Calculated properties

bilayer of boron phosphide on MoSSe (S-Mo-Se from the bottom) in AbA Ab stacking, atomic planes listed from the bottom, A/B/C for anions, layers strained to share one in-plane unit cell
functional: optB86b-vdW
remark: not checked against measurements; sensitive to the choice of valence shells
energy relative to AbA Bc stacking: 46.93 meV per unit cell
interlayer spacing between the facing atomic planes: 3.683 Å